First-principles data

crystal & space group & system & functional & remark & result \\
\hline
cubic BN & - & C_N-C_N, energetically preferred configuration in each charge state & HSE & not checked against measurements & lowest of the three principal elastic dipole components, charge +1, Fermi level pinned to the VBM (positive = lattice dilation) 0.3 eV; P2 (principal elastic dipole components ordered P1 ≤ P2 ≤ P3, positive = expansive), q = +1, EF = E_VBM 16.7 eV; maximum eigenvalue of the elastic dipole tensor Pij for q = +1 and EF = E_VBM (positive = expansive) 17.3 eV \\
amorphous Ga-Zn oxide (Ga:Zn = 1:2) & - & Zn atom (bonded to 5 O; 3.54 Å from the defect) at an O vacancy holding one H (charge -1; as H on metal; the missing O was bonded to 1 Ga and 2 Zn; nearest metals Zn at 1.3 Å, Zn at 2.0 Å, Ga at 2.7 Å, Ga at 3.2 Å and Ga at 3.4 Å) & r²SCAN & such values missed their lab check; a learned potential made the glass; metals trap two of the electrons, and in HSE06 such forms are almost never as stable as charge +1 & ⁶⁷Zn C_Q -20.2 MHz; asymmetry parameter η of the electric field gradient tensor 0.43 \\
ZnTe (F-43m) with a substitutional iodine concentration of 1.1×10²¹ cm⁻³ (6.25% of the tellurium sublattice) & - & neutral dopant superlattice, r2SCAN+rVV10 cell parameters of the undoped host & r²SCAN & the same calculation in HSE06 missed its lab check & [m_opt(SOC) − m_opt(no SOC)]/m_opt(no SOC) for the rigid-band pristine host with the same number of electrons 1 % \\
Si₀.₅Ge₀.₅(001)-2×1 (clean) & - & gain peak (mostly the symmetric Si-H stretch of SiH2 bonded to two Si) in the infrared difference spectrum (after less before, reacting groups only, field normal to the surface, 20 cm-1 line width) of the step Si2H6(g) → Si2H5* + H* (at the two atoms of one dimer (bare Si and bare Si)), computational cell 2.5 nm² in area & r2SCAN+rVV10 & the product may have lower forms & ω_harm 2178 cm-1 \\
monoclinic HfO2 & P21/c & Si on Hf's site next to a vacancy of O, on the O site with 3 Hf neighbours at a mean 2.08 Å, net spin 0 μB at charge -2 and 1 μB at charge -3, in a metastable form at charge -2 & HSE & it has rearranged away from the named sites; one charge is never the lowest (negative U) & triple acceptor level (−2/−3) above Ev 4.96 eV; triple acceptor level (−2/−3) below Ec 0.76 eV \\
H-passivated Ge(100)-(2×1), each dimer atom bonded to one H & - & reaction Ge-H* + SiCl4 → Ge-Cl* + SiHCl3 (ligand's swap with surface hydrogen), slab model with a 1.28 nm² lateral cell & r2SCAN+rVV10 & - & Ge–Cl distance for the bond formed in the reaction, in the product 2.19 Å \\
AuAl₂ & Fm-3m & Arᵢ center, competing low-energy geometry, Ar_Al plus the kicked-out Al in an off-lattice position, Ar coordination: 4 Au + 7 Al, d(Ar–nearest ideal Al site) = 0.39 Å & r2SCAN+rVV10 on rescaled r2SCAN geometries & not checked against measurements & energy relative to the most stable r2SCAN site (Ar with 8 Al and 6 Au neighbors) excluding zero-point energy 0.13 eV \\
wurtzite AlN & P63mc & S on N's site next to a vacancy of N, charge -1, spin 1/2, about C1 symmetry, nucleus: Al with 3 N at 1.94 to 1.97 Å, with the most spin & HSE & the isotropic part lacks core polarization & ²⁷Al Fermi contact coupling A_iso 357 MHz; ²⁷Al dipolar hyperfine coupling b (A∥ = a_iso + 2b) 17.8 MHz \\